BeIn2At4 [P21] (gap: HSE06, wavelength: 589, thickness: 500) was studied in PBE with spin-orbit coupling, by independent particles and with the shift to HSE06's gap, where absorption reaches 1 per μm, where its photon energy at which absorption reaches 1 per μm with spin-orbit coupling equals 2.13 eV.

Cs2 F6 Ir1 Na1 [No. 225] (gap: G0W0, wavelength: 589, thickness: 500) was studied in PBE with spin-orbit coupling, by independent particles and with the shift to G0W0's gap, where absorption reaches 1 per μm, where its photon energy at which absorption reaches 1 per μm with spin-orbit coupling equals 6.56 eV.

Within PBE with spin-orbit coupling, by independent particles and with the shift to HSE06's gap, where absorption reaches 1 per μm, Ag1 Cl6 Ir1 Rb2 [No. 225] (gap: HSE06, wavelength: 589, thickness: 500) is found to have a photon energy at which absorption reaches 1 per μm with spin-orbit coupling of 2.77 eV.